Calculated properties

Compound, Symmetry, Functional, Schottky barrier for electrons against GaN(10−10) by r2SCAN with HSE06's edges [eV], Schottky barrier for holes against GaN(10−10) by r2SCAN with HSE06's edges [eV]
Pd₂Si, P6̄2m, r²SCAN with HSE06's edges, 1.34, 1.86
alpha-Nb₂C, Pnma, r²SCAN with HSE06's edges, 1.32, 1.88